Computed values

At the r2SCAN+rVV10 level, Ba8IrZn2 (space group C2/m) (remark: metallic, and in good metals electrons carry most of the heat) shows a B/G of 2.53, a speed of sound (longitudinal) of 1.98 km/s, a speed of sound (transverse waves) of 1.01 km/s, an average speed of sound of 1.13 km/s, a Debye temperature of 91 K and a theoretical minimum κ_L of 0.16 W/m·K.
At the r2SCAN+U level, PbZnMnF6 (space group P-31c) shows an average QTAIM atomic volume of Pb of 22.5 Å³, an average QTAIM atomic volume of Zn of 8.6 Å³, an average QTAIM atomic volume of Mn of 10.0 Å³ and an average QTAIM atomic volume of F of 15.5 Å³.